crystal & symmetry & system & method & result \\
\hline
intermetallic NbBe$_{2}$ & #194 & (0001) surface plane & r²SCAN+rVV10 & surface energy σ 2.8 J/m2 \\
NiSnO$_{3}$ (nickel stannate) & #148 & - & r²SCAN+U & V/N 11 Å³ per atom \\